Computed values

At the PBE level, chalcopyrite AgGaSe2 (space group No. 122) shows a density of 5.41 g/cm³ and a cohesive energy of 3.05 eV/atom. Measurements on AgGaSe2 (I-42d) find a density of 5.84 g/cm³ (chalcopyrite, X-ray) and a cohesive energy of 3.651 eV per atom (mass spectrometry).

At the r2SCAN+U level, NiVReO7 (space group R3) shows a density of 3.90 g/cm³ and an energy above competing phases of 77 meV/atom.

At the r2SCAN level, V2NF (space group No. 14) shows a density of 5.37 g/cm³, an energy above competing phases of 493 meV/atom and a cohesive energy of 5.15 eV/atom.

According to r2SCAN, LiPtGe4 (space group No. 140) (spin-paired calculation) has a density of 8.18 g/cm³, a cohesive energy of 3.95 eV/atom and a states at Fermi level of 0.30 per eV per atom.

According to r2SCAN, Li2CuGaAs2 (space group I-42d) has a density of 4.94 g/cm³, an energy above competing phases of 36 meV/atom and a cohesive energy of 3.11 eV/atom.

According to r2SCAN, BeCrO4 (space group I-4) has a density of 2.33 g/cm³ and a cohesive energy of 5.22 eV/atom.

At the r2SCAN+U level, Pb2FeNbO6 (space group No. 38) shows a density of 8.30 g/cm³ and an energy above competing phases of 18 meV/atom. Experimentally, PbNb0.5Fe0.5O3 (alloy, rhombohedral perovskite, R3m) has a density of 8.47 g/cm³ (ceramic, 298 K, X-ray density, X-ray diffraction).

At the r2SCAN level, ZrPtGe (space group No. 216) shows a density of 10.15 g/cm³, an energy above competing phases of -222 meV/atom and a cohesive energy of 6.21 eV/atom.